First-principles data

Q: What does DFT-HSE06 give for ScLiP2S6 [P-31c, trigonal]?
A: The computed energy gap is 3.05 eV.

Q: What does r2SCAN+rVV10 give for the calcium indium chloride CaIn2Cl6 [C2/c, monoclinic]?
A: The computed energy gap is 3.82 eV.

Task: estimate the DFT-HSE06 result for Mg2Al2Te2Se3 [P-3m1].
Answer: computed energy gap 2.58 eV

Q: What does r2SCAN+rVV10 give for PtRb2SeS [Imm2, orthorhombic]?
A: The computed energy gap is 1.37 eV.